r2SCAN+SOC run on AlB2-type HfB2 (P6/mmm), Ti substituting for Hf, 1 in 8 finished: substitutional energy = 0.1 eV
LDA run on Bi2Te3-type indium sesquitelluride, titanium substitutional on indium, sublattice concentration 1/14 (remark: doubtful: it includes the strain energy of another functional's geometry) finished: substitutional energy = -0.8 eV
HSE06 run on Ba4In2O (P2_1/m), sulfur substitutional on oxygen, sublattice concentration 1/4 finished: substitutional energy = 1.8 eV
r2SCAN run on Pd3In (Pm-3m), Cd substituting for Pd, 1 in 24 finished: substitutional energy = -0.5 eV
PET-MAD-S 1.6 (machine-learned potential) run on BaAu4Bi (F-43m), gallium substitutional on gold, sublattice concentration 1/16 finished: substitutional energy = -0.2 eV
HSE06 run on monoclinic zinc diarsenide, lead substitutional on zinc (site 2 of 2), sublattice concentration 1/8 (remark: doubtful: it includes the strain energy of another functional's geometry) finished: substitutional energy = 1.7 eV
HSE06 run on Ti4CoCu3 (P4mm), molybdenum substitutional on titanium (site 1 of 3), sublattice concentration 1/16 (remark: doubtful: it includes the strain energy of another functional's geometry) finished: substitutional energy = 0.4 eV
HSE06 run on Pd2BiO4 (P-1), indium substitutional on bismuth, sublattice concentration 1/4 finished: substitutional energy = 0.1 eV
r2SCAN run on InGaAl2P4 (I-42m), tin substitutional on aluminum, sublattice concentration 1/16 (remark: doubtful) finished: substitutional energy = 2.5 eV
r2SCAN run on rock salt radium oxide, cesium substitutional on radium, sublattice concentration 1/16 (remark: doubtful) finished: substitutional energy = 3.3 eV
PBEsol run on Nb4ZnAlC2 (P-6m2), zirconium substitutional on niobium (site 1 of 2), sublattice concentration 1/16 finished: substitutional energy = -0.3 eV
PBEsol+D3(BJ) run on Ag6ZnGa (P4/mmm), germanium substitutional on gallium, sublattice concentration 1/4 (remark: doubtful: it includes the strain energy of another functional's geometry) finished: substitutional energy = 0.5 eV
r2SCAN run on TiV3In2C2 (P3m1), zirconium substitutional on titanium, sublattice concentration 1/4 (remark: doubtful: it includes the strain energy of another functional's geometry) finished: substitutional energy = 0.4 eV
PET-MAD-S 1.6 (machine-learned potential) run on Ca2Pd3Si (R-3m), germanium substitutional on silicon, sublattice concentration 1/4 finished: substitutional energy = 0.2 eV
PBEsol run on Sc3ZrGa12 (P4/mmm), cadmium substitutional on scandium (site 2 of 2), sublattice concentration 1/6 finished: substitutional energy = 3.0 eV
LDA run on Ga3AlP4 (C222_1), indium substitutional on gallium (site 1 of 2), sublattice concentration 1/12 (remark: doubtful: it includes the strain energy of another functional's geometry) finished: substitutional energy = 0.4 eV
r2SCAN+D3(BJ) run on HfTi4Se8Te2 (P-3m1), Al substituting for Ti (site 1 of 2), 1 in 12 finished: substitutional energy = 1.8 eV
r2SCAN run on K3ReH6 (Fm-3m), strontium substitutional on potassium (6-fold site), sublattice concentration 1/12 (remark: doubtful: the cells may differ in a second way, such as a distortion that only some of them made, so their differences needn't come from the stated change) finished: substitutional energy = -0.7 eV
r2SCAN run on Y2ScNiCu2Al3 (Amm2), palladium substitutional on copper, sublattice concentration 1/8 finished: substitutional energy = -1.3 eV
r2SCAN run on Sr3Zn3Ga (P-1), mercury substitutional on zinc (next to 2 Zn), sublattice concentration 1/12 finished: substitutional energy = -0.7 eV
r2SCAN run on W2S3Te, niobium substitutional on tungsten (next to 5 S and 1 Te) in a sheet, sublattice concentration 1/12 finished: substitutional energy = -0.9 eV
r2SCAN+rVV10 run on hexagonal tungsten silicide (P6_222), thallium substitutional on silicon, sublattice concentration 1/18 finished: substitutional energy = 3.6 eV
r2SCAN run on Ti3IrO (Cmcm), manganese substitutional on iridium, sublattice concentration 1/6 finished: substitutional energy = 1.7 eV
r2SCAN+D3(BJ) run on TiPt2SSe5 (P3m1), iodine substitutional on sulfur, sublattice concentration 1/4 finished: substitutional energy = 0.8 eV
LDA run on GeSb2Se2Te2 (Cm), I substituting for Te (next to 3 Ge and 3 Sb), 1 in 12 (remark: doubtful: it includes the strain energy of another functional's geometry) finished: substitutional energy = 0.0 eV
HSE06 run on MoAl5 (P6_322), copper substitutional on molybdenum, sublattice concentration 1/8 (remark: doubtful) finished: substitutional energy = 2.3 eV
MS1 run on RhPCl2, As substituting for P in a sheet, 1 in 9 (remark: doubtful: it includes the strain energy of another functional's geometry) finished: substitutional energy = 0.4 eV
HSE06 run on Rh2Zn4GeSi (P-6m2), Au substituting for Rh (next to 3 Ge and 8 Zn), 1 in 8 finished: substitutional energy = 1.8 eV
PBEsol run on In4GaBAs6 (P1), Al substituting for B, 1 in 4 finished: substitutional energy = -2.6 eV
PET-OMat-S (machine-learned potential) run on Mg2CdHgSe4 (P3m1), aluminum substitutional on cadmium, sublattice concentration 1/4 finished: substitutional energy = -0.2 eV
r2SCAN run on LaYRuPd (F-43m), cobalt substitutional on ruthenium, sublattice concentration 1/8 finished: substitutional energy = 0.8 eV
r2SCAN run on In5AlP3As3 (P1), N substituting for P (site 3 of 3), 1 in 6 finished: substitutional energy = 0.9 eV